Calculated properties

HSE predicts that MgCd2SeSTe (Cm) has a formation enthalpy of -0.9 eV/atom.
HSE gives SrPbSO₆ (P312) a formation enthalpy of -1.3 eV/atom.
r²SCAN predicts that CsK4CuO2Se (P4/mmm) (-0.75% uniaxial strain along [001]) has a calculated band gap of 1.4 eV.
r²SCAN predicts that LaGe (Pnma) has a calculated band gap of 0.0 eV. When it is measured, the band gap is 0 eV (metallic, no gap).
r²SCAN predicts that Hf₂RhAu (P4/mmm) has an average DOS within approximately ±0.2 eV of the Fermi level of 0.787 states/eV per atom and a mean Fermi speed of 4.816 10⁵ m/s.
MACE-MPA-0 (machine-learned potential) gives GeHf₂C₃ (P3m1) an elastic constant C44 of 21.87 GPa, a ν (Hill average) of 0.374, a longitudinal wave velocity of the polycrystalline aggregate of 4.686 km/s, an isotropic aggregate VS of 2.103 km/s and a Debye temperature from elastic constants of 288.3 K.
GGA-PBEsol gives BaLa₂Co (R3m) a lowest optical-branch frequency at the BZ center (negative for an imaginary mode) of 26.54 1/cm.
HSE gives RbCu3Se2 (P-3m1) a calculated lowest direct band-gap energy E_dir of 2.897 eV.
r²SCAN gives Zr₄RuAlN₂ (P6̄m2) an average DOS within approximately ±0.2 eV of the Fermi level of 0.474 states/eV per atom.
r²SCAN gives TaV₂ (I4/mmm) a ρph(300 K) in the ab plane of 30.69 μΩ·cm, a c-axis ρe-ph at 300 K of 60.31 μΩ·cm, an EPC constant λ of 1.251 and an electron mean free path (EMFP) at 300 K of 1.656 nm.
SevenNet-0+D3(BJ) (machine-learned potential) gives Ca₂In₄S₇O (R3m) a mean atomic volume of 23 Å3/atom.
r²SCAN predicts that La₃Tl₃SeS₂Te₃ (Cm) has a static dielectric constant of 19.
HSE gives CdZn4Te5 (R3m) a calculated band gap of 1.9 eV.
r²SCAN predicts that Mn2Bi (P4/nmm) (remark: not the ground state) has a mass per unit volume of 8.721 g cm⁻³ and a cell length a of 4.135 Å.
DSH+SOC gives Cd4SSeTe2 (R3m) (-0.5% biaxial strain in the (0001) plane) a calculated band gap of 0.9 eV.
r²SCAN+D3(BJ) gives Sn2ZrTiS4Se4 (C2/m) a lowest optical-branch frequency at the BZ center (negative for an imaginary mode) of -50.85 1/cm.